formula  case  theory  remark  quadrupole coupling constant C_Q of ¹¹⁵In [MHz]  quadrupole asymmetry parameter η
amorphous InGaZnO4 of low density (5.53 g/cm³)  In atom (bonded to 4 O and 1 H; to 5 O without the defect; 1.92 Å from the defect) at an O vacancy holding one H (charge +1; as H on metal; the missing O was bonded to 2 In and 1 Ga; nearest metals In at 2.0 Å, In at 2.2 Å, Ga at 2.9 Å, Ga at 3.1 Å and Zn at 3.2 Å)  DFT (r2SCAN)  such values missed their lab check, which had only other elements; a learned potential made the glass  237  0.56